When AuCu₂AsSe₄ [#111] is calculated with DFT-PBEsol, the formation energy from the elements is 0.03 eV per atom. Experiment gives ZnS (F-43m) a formation enthalpy of -205.98 kJ/mol (298 K, more stable of two crystalline forms). When 8H-ZnS [P63mc] (started as P63mc) is calculated with PBEsol+D3(BJ), the formation energy from the elements is -0.88 eV per atom. When In₅P₄As [#166] is calculated with TM (remark: doubtful: it includes the strain energy of another functional's geometry), the formation energy from the elements is -0.05 eV per atom. We ran DFT-PBEsol on PtNi3S6 [R32] and found that its formation energy from the elements is -0.38 eV per atom.